Simulation summary

compound  space group  case  functional  remark  result
bimolecular oxidative-addition reaction between CuCl(g) and CH$_3$OH(g) producing CuH(CH$_3$O)Cl(g)  -  -  PW6B95-D3(BJ) on a saddle from the learned potential OrbMol-v2  not checked against measurements; DFT didn't confirm this saddle  relative electronic energy ΔE of the singlet TS (separated reactants as zero) 124.3 kJ/mol
4H-silicon carbide  P6$_3$mc, no. 186  carbon–hydrogen defect pair (C$_{\mathrm{i}}$–H$_{\mathrm{i}}$), 4H polytype, charge 0, Cs symmetry, local vibrational mode: the 3rd highest of 7, shared by the defect's C and H  r2SCAN meta-GGA  -  mode frequency (harmonic) 1404 cm^-1; vibrational frequency in the harmonic approximation with the defect's C labelled as ¹³C rather than ¹²C 1381 cm^-1; harmonic wavenumber for ¹²C → ¹³C substitution at a site 1.40 Å from the C atom of the defect 1379 cm^-1
α-quartz SiO2  P3221  Ge on Si's site next to interstitial F, charge 0, spin 1/2, about C1 symmetry, nucleus: Si with 4 O at 1.60 to 1.63 Å, 2.93 Å from the atom with the most spin  HSE06 hybrid DFT  HSE06, which gave the structure, may spread the hole too far; the isotropic part lacks core polarization  weakest principal silicon-29 hyperfine coupling -0.34 MHz; ²⁹Si principal hyperfine coupling constant (intermediate in magnitude) 1.37 MHz; silicon-29 hyperfine interaction along the principal axis of strongest coupling 1.58 MHz
a-InGaZnO (In:Ga:Zn = 4:2:3)  -  O atom (bonded to 1 In and 2 Ga; 2.52 Å from the defect) at an O vacancy holding two H (charge 0; as two H on metals; the missing O was bonded to 2 In and 2 Ga; nearest metals Ga at 1.7 Å, Ga at 2.2 Å, In at 2.4 Å, In at 2.4 Å and Zn at 3.6 Å)  r2SCAN meta-GGA  not checked against measurements; a learned potential made the glass; with the core hole its sign may differ  initial-state O 1s binding energy relative to the average for oxygen in the defect-free film 0.11 eV; initial-state contribution to the O 1s binding energy shift, referenced to the same atom with no defect present 0.01 eV